Calculated properties

| formula | space group | theory | remark | net moment [μB/atom] |
|---|---|---|---|---|
| MnGe5Te6Se | R3m | r2SCAN | the magnetic order is undecided | 0.0 |